Computed values

[hybrid DFT (HSE06)] 4H-SiC (P63mc), C on Si's site next to interstitial C, 4H polytype, charge -1, spin 1/2, on the quasi-cubic site of Si, about Cs symmetry, nucleus: C with 4 Si at 1.86 to 1.89 Å, 4.29 Å from the atom with the most spin, mean of 2 alike: smallest-magnitude principal value of the ¹³C hyperfine tensor = 9.44 MHz, intermediate-magnitude principal value of the ¹³C hyperfine tensor = 9.54 MHz, ¹³C hyperfine tensor eigenvalue with the largest absolute value = 12.6 MHz, part of the ¹³C hyperfine constant a_iso due to core-electron spin polarization = -0.74 MHz
[r2SCAN on r2SCAN+rVV10 geometries] bare β-Ga2O3(010), C atom (in C3H9Si; bonded to 3 H and Si; one of 3 alike) of reacted SiHMe3 (split into C3H9Si (on O) and H (on Ga)), coverage 0.73 per nm² (remark: the surface is metastable, as it has a lower form; other products may be lower): C Bader charge (ground state) = -0.78 e, QTAIM charge of C in the presence of the core hole, including the hole's charge = -1.41 e, number of electrons gained by the adsorbate on core-hole formation from Bader analysis, which overestimates the charge transfer = 0.09, CLS_max − CLS_min for C 1s over like atoms (initial state) = 0.30 eV
[ωB97M-V/C-PCM//B3LYP-D4] solution-phase Si–Cl scission by HF (halogen-etched silicon model cluster Si(SiH3)3–Cl, water as solvent), A-type (associative) path, +1 explicit H2O, 1 M etchant (remark: this method missed its lab check; in ωB97M-V/SMD it lies below a neighboring minimum, so is no barrier from that side): G(TS1) − G(separated reactants) for Si–F bond formation with H transfer at 25 °C = 54.5 kJ mol⁻¹
[RPBE ΔSCF on r2SCAN+rVV10 geometries] 0.25 ML O(hcp)/Ru(0001)-(2×2), C atom (bonded to H, 2 C and Ni; one of 4 alike) of intact adsorbed NiCp2, adsorbate coverage of 0.99 per nm² (remark: its lab check passed, but had no case like this; partly dissociated, with a bond stretched by over 18%): BE(C 1s) relative to the Fermi edge with single-line experimental calibration = 283.61 eV
[hybrid DFT (HSE06)] O vacancy with added Se near the amorphous SiO2/amorphous InGaZnO4 interface, 1.3 angstroms inside the InGaZnO4 (amorphous) from interface 1 (remark: one site in one model): net spin moment of the cell at charge +1 = 1 μ_B, minimum bond length at the Se atom (Se–In bond), charge state +1 = 2.612 Å, q_IAO(Se), charge state +1 = -0.12 e, highest Hirshfeld atomic spin density, on Se, q = +1 = 0.63 μ_B
[RPBE on rescaled r2SCAN geometries] WC (P-6m2), free-standing 1.28 nm thick (0001) film, 9-atomic-layer slab, W termination on both surfaces, ordered H overlayer adsorbed on the upper one at a coverage of 6.8 atoms/nm², 300 K, current ∥ [11-20] (remark: not checked against measurements): width-normalised Sharvin conductance GSh/W = 6.42 G₀/nm, Sharvin conductance per unit area = 0.386 ×10¹⁵ S/m², specific ballistic conductance (G/A) divided by its bulk value = 1.41, conductivity relative to bulk at the same constant relaxation time = 1.17, ballistic conductance normalized to the clean-film value in the same crystallographic direction = 0.964
[HSE06 ΔSCF on r2SCAN geometries] amorphous InGaO_x (In/Ga = 1/2), O atom (neighbours Ga at 1.90 Å (which has 4 O), Ga at 2.02 Å (5 O), In at 2.04 Å (4 O); 3.97 Å from the defect) at an O vacancy (charge +2; the missing O was bonded to 3 Ga; nearest metals Ga at 2.1 Å, Ga at 2.4 Å, Ga at 2.5 Å, In at 3.2 Å and Ga at 3.3 Å) (remark: not checked against measurements; a learned potential made the glass; without the cell's charged background, about 0.2 eV higher per unit of positive charge): ΔBE(O 1s) relative to the O mean in the defect-free film = 0.23 eV
[HSE06 ΔSCF on r2SCAN geometries] amorphous multicomponent oxide with In, Ga and Zn cations in a mole ratio of 10:1:1, Ga atom (neighbours O at 1.92, 1.95, 1.99 and 2.00 Å; H at 1.63 Å; nearest metal In at 3.23 Å; 1.63 Å from the defect) at interstitial H (charge -1; as H on metal; nearest metals Ga at 1.6 Å, In at 2.9 Å, In at 3.1 Å, Zn at 3.2 Å and In at 3.3 Å) (remark: not checked against measurements; a learned potential made the glass; the structure isn't a minimum in HSE06; usually not the lowest form at this charge; without the cell's charged background, about 0.2 eV higher per unit of positive charge): ΔBE(Ga 2p) relative to the Ga mean in the defect-free film = -0.24 eV
[TASK] a Si vacancy with added H near the interface of HfO2 on Si(001), 3.1 Å into the Si from interface 1, the upper (001) face of Si against HfO2 (remark: one site in one model; the passivant doesn't stay bonded at the defect; includes a wider rearrangement of the stack; its rebonding leaves an atom further out short of a bond; the defect moves or rebonds away from this site; its depth differs with its charge; the same calculation in HSE06 missed its lab check): defect level (+3/+2) above EV of silicon = 0.48 eV
[r2SCAN on HSE06 geometries] α-Al2O3 (R-3c), Zr incorporated on the Al sublattice complexed with C incorporated on the O sublattice, charge 0, spin 1/2, about C1 symmetry, nucleus: C with 3 Al at 1.92 to 2.01 Å and 1 Zr at 2.04 Å, part of the defect and with the most spin: Voronoi atomic spin population ρ = 0.733 electrons
[ωB97M-V//ωB97X-D3(BJ)] gaseous WCl5(NHtBu), name: (tert-butylamido)pentachlorotungsten (remark: not checked against measurements; the ion is at best metastable): adiabatic ionization energy = 8.81 eV
[r2SCAN+rVV10//rev-vdW-DF2] ring opening of adsorbed cyclo[C(O)CCHCHCCCH2CH2] to CHCHCC(O)CH2CH2CC* on Ir(100) (remark: not checked against measurements): reaction energy E_rxn, non-interacting separate adsorbates = -0.87 eV